formula  space group  system  functional  calculated Eg [eV]
tetragonal intermetallic FeSn4(1 0 1) surface  P4/mcc  8.5 Å thick film  r2SCAN  0.00